Computed values

amorphous In-Ga-O with In:Ga = 2:1, 20 O atoms (those within 4 Å of the defect) at an O vacancy holding one H (charge -1; as H on metal; the missing O was bonded to 2 In and 1 Ga; nearest metals In at 1.4 Å, In at 1.9 Å, Ga at 2.2 Å, In at 3.4 Å and In at 3.4 Å); DFT (r2SCAN) (remark: not checked against measurements; a learned potential made the glass; metals trap two of the electrons, and in HSE06 such forms are almost never as stable as charge +1; without the cell's charged background, about 0.2 eV higher per unit of positive charge); mean initial-state ΔEB(O 1s) relative to the same atoms with no defect -0.01 eV
gaseous W(CO)5; ωB97M-V//PBE0-D3(BJ); ground-state spin multiplicity, M = 2S + 1 1
cubic Cu-Hf-In compound Cu2HfIn in Fm-3m; r2SCAN + spin-orbit coupling (remark: not checked against measurements); square of the Drude plasma energy, (ħω_p)² 31.0 eV²
ZrO2 in the tetragonal P42/nmc structure with Ga replacing 6.25% of the cations and F replacing 3.12% of the anions, stress-free, one quasi-random Zr30Ga2O62F2 cell; r2SCAN+rVV10; average effective coordination number of Ga 4.0; average bond distance of Ga to its bonded neighbors 1.888 Å; average effective coordination number of Zr 6.5; average bond distance of Zr to its bonded neighbors 2.142 Å; average effective coordination number of O 3.1; average bond distance of O to its bonded neighbors 2.122 Å